S trapped at a vacancy in Ir (space group Fm-3m) (S next to 8 Ir, including the vacancy's formation, S taken from S2 gas) was studied in r2SCAN (remark: not checked against measurements), where its E<sub>sol</sub> (no ZPE) equals 1.89 eV and its zero-point-corrected energy of solution ΔE<sub>sol</sub> equals 1.91 eV.
interstitial Rh in amorphous Cu<sub>50</sub>Zr<sub>50</sub> (relaxed from the largest voids, mean over sites) was studied in PBEsol on r2SCAN geometries (remark: not checked against measurements; a learned potential made the glass), where its heat of solution relative to bulk Rh equals -1.04 eV.
Within rev-vdW-DF2 on r2SCAN+rVV10 geometries, one triplet O2 molecule in non-crystalline Si<sub>2</sub>N<sub>2</sub>O (at one cell's lowest site, centred 3.23 Å from the nearest atom of the undisturbed glass, closest contact O to O 3.07 Å) (remark: not checked against measurements; a learned potential made the glass; the search can miss sites where the gas takes an electron or reacts) is found to have a dissolution energy (referenced to the free gas, negative if favorable) of -0.32 eV.
a single Na impurity atom in a bond-switched amorphous SiO<sub>2</sub> network at ordinary density (charge +1, Fermi level at mid-gap, mean over cells' lowest sites) was studied in r2SCAN+rVV10 on r2SCAN geometries (remark: not checked against measurements; the glass is a bond-switching model), where its heat of solution relative to bulk Na equals -1.95 eV and its insertion energy relative to an isolated Na atom equals -3.08 eV.
Within PBEsol on r2SCAN geometries, Ti at the Si position in TaSi<sub>2</sub> (space group P6<sub>2</sub>22) (remark: not checked against measurements) is found to have a dissolution energy of Ti with elemental bulk Ti and Si as reference states of 1.10 eV.
an extra Ge atom in hydrogenated amorphous silicon nitride (SiN:H) with 20% H (charge +1, Fermi level at mid-gap, mean over cells' lowest sites) was studied in r2SCAN+rVV10 on r2SCAN geometries (remark: not checked against measurements; the glass is a bond-switching model; the guest binds to a flaw of the glass in some cells), where its heat of solution relative to bulk Ge equals 2.47 eV and its insertion energy relative to an isolated Ge atom equals -1.58 eV.
Within PBEsol on r2SCAN geometries, Ag at the Zr position in ZrN (space group Fm-3m) (remark: not checked against measurements) is found to have a dissolution energy of Ag with elemental bulk Ag and Zr as reference states of 5.33 eV.
One NO molecule in a-Si:H with 10 at.% H (H<sub>12</sub>Si<sub>108</sub> model) (at one cell's lowest site, centred 2.33 Å from the nearest atom of the undisturbed glass, closest contact N to H 2.24 Å) was studied in r2SCAN on r2SCAN+rVV10 geometries (remark: not checked against measurements; a learned potential made the glass; the search can miss sites where the gas takes an electron or reacts; for the intact gas, which may also react with the glass), where its dissolution energy (referenced to the free gas, negative if favorable) equals 0.03 eV.
Within r2SCAN+rVV10, one HCl molecule in non-crystalline Si<sub>4</sub>O<sub>5</sub>N<sub>2</sub> (at one cell's lowest site, centred 2.76 Å from the nearest atom of the undisturbed glass, closest contact H to O 1.61 Å) (remark: not checked against measurements; a learned potential made the glass; for the intact gas, which may also react with the glass) is found to have a dissolution energy (referenced to the free gas, negative if favorable) of -0.29 eV and a ZPE correction to E<sub>sol</sub> of 0.06 eV.
an extra Li atom in borophosphosilicate glass with three B and two P to 14 Si (charge +1, Fermi level at mid-gap, mean over cells' lowest sites) was studied in PBEsol on r2SCAN geometries (remark: not checked against measurements; the glass is a bond-switching model), where its heat of solution relative to bulk Li equals -2.35 eV and its insertion energy relative to an isolated Li atom equals -4.03 eV.
Cu on Ta's site in Ta2C (space group P-3m1) (rich limits set by the pure elements or spontaneous vacancies, ignoring other compounds) was studied in RPBE on r2SCAN geometries (remark: not checked against measurements), where its solution energy of Cu under Ta-rich conditions, relative to bulk Cu equals 3.30 eV and its solution energy of Cu under C-rich conditions, relative to bulk Cu equals 2.31 eV.
The Cu interstitial in TiN (space group Fm-3m) was studied in optB86b-vdW on r2SCAN geometries (remark: not checked against measurements), where its heat of solution of Cu from bulk copper equals 7.64 eV.
interstitial Cu in amorphous CaMgSi<sub>2</sub>O<sub>6</sub> (charge +1, Fermi level at mid-gap, mean over cells' lowest sites) was studied in r2SCAN (remark: not checked against measurements; a learned potential made the glass), where its heat of solution relative to bulk Cu equals 1.01 eV and its insertion energy relative to an isolated Cu atom equals -2.89 eV.
B trapped at a vacancy of Ti in AlTi<sub>2</sub>C (space group P6<sub>3</sub>/mmc) (B next to 3 C, including the vacancy's formation, B taken from B2H6 with release of H2, removed Ti referred to the pure element) was studied in RPBE on rescaled r2SCAN geometries (remark: not checked against measurements), where its E<sub>sol</sub> (no ZPE) equals 3.87 eV and its energy of solution corrected for zero-point vibrations using r2SCAN frequencies equals 3.55 eV.
Within r2SCAN+rVV10, one Cl2 molecule in sp²-bonded amorphous phase of BN (at one cell's lowest site, centred 2.63 Å from the nearest atom of the undisturbed glass, closest contact Cl to N 2.40 Å) (remark: not checked against measurements; the glass is a bond-switching model; for the intact gas, which may also react with the glass) is found to have a dissolution energy (referenced to the free gas, negative if favorable) of 0.49 eV and a ZPE correction to E<sub>sol</sub> of 0.04 eV.
Within r2SCAN, the C interstitial in AlCo (space group Pm-3m) (most stable site, C next to 2 Co and 4 Al, C taken from CH4 with release of H2) (remark: not checked against measurements; run without spin, though r2SCAN would give the crystal moments) is found to have an E<sub>sol</sub> (no ZPE) of 5.12 eV and a zero-point-corrected energy of solution ΔE<sub>sol</sub> of 4.59 eV.
One H2 molecule in non-crystalline TiO<sub>2</sub> (at one cell's lowest site, centred 2.33 Å from the nearest atom of the undisturbed glass, closest contact H to O 2.35 Å) was studied in rev-vdW-DF2 on r2SCAN+rVV10 geometries (remark: not checked against measurements; a learned potential made the glass), where its dissolution energy (referenced to the free gas, negative if favorable) equals 0.25 eV.
The Mn interstitial in CoSi<sub>2</sub> (space group Fm-3m) was studied in PBEsol on r2SCAN geometries (remark: not checked against measurements), where its heat of solution of Mn from bulk manganese equals -0.75 eV.
Ag at a substitutional site in Ta (space group Im-3m) was studied in r2SCAN (remark: not checked against measurements), where its heat of solution of Ag from bulk silver equals 0.75 eV.
Within r2SCAN, Co on B's site in ZrB2 (space group P6/mmm) (remark: not checked against measurements; may not be converged with the cell's size) is found to have a dissolution energy of Co with elemental bulk Co and B as reference states of 2.98 eV.
Within PBE0-D3(BJ) on r2SCAN+rVV10 geometries, one H2O molecule in OSG network (SiCOH) of composition Si<sub>27</sub>C<sub>18</sub>O<sub>45</sub>H<sub>54</sub> with 1.5 silicon atoms per CH3 group (at one cell's lowest site, centred 2.75 Å from the nearest atom of the undisturbed glass, closest contact H to O 2.10 Å) (remark: not checked against measurements; the glass is a bond-switching model) is found to have a dissolution energy (referenced to the free gas, negative if favorable) of -0.54 eV.
The Br interstitial in W (space group Im-3m) (most stable site, Br next to 5 W, host W displaced off the lattice sites, Br taken from HBr with release of H2) was studied in r2SCAN (remark: not checked against measurements; the small cell strains the interstitial, raising its energy), where its E<sub>sol</sub> (no ZPE) equals 12.00 eV and its zero-point-corrected energy of solution ΔE<sub>sol</sub> equals 12.03 eV.
Within PBEsol on r2SCAN geometries, an isolated Na atom dissolved in a-SiOₓ of composition x = 1.5 (charge +1, Fermi level at mid-gap, mean over cells' lowest sites) (remark: not checked against measurements; the glass is a bond-switching model) is found to have a heat of solution relative to bulk Na of -0.90 eV and an insertion energy relative to an isolated Na atom of -2.06 eV.
Within r2SCAN+rVV10 on r2SCAN geometries, an extra Sb atom in porous organosilicate glass (SiCOH) with two methyl groups to three Si (charge +1, Fermi level at mid-gap, mean over cells' lowest sites) (remark: not checked against measurements; the glass is a bond-switching model) is found to have a heat of solution relative to bulk Sb of 2.82 eV and an insertion energy relative to an isolated Sb atom of 0.03 eV.